At the r²SCAN on r²SCAN+rVV10 geometries level, one Kr atom in hydrogenated amorphous silicon carbonitride (SiCN:H) with 39% H (modelled as Si36N22C28H54) (at one cell's lowest site, centred 2.82 Å from the nearest atom of the undisturbed glass, closest contact Kr to H 2.85 Å) (remark: not checked against measurements; the glass is a bond-switching model) shows an incorporation energy E_inc (free-gas reference, negative means bound) of -0.07 eV.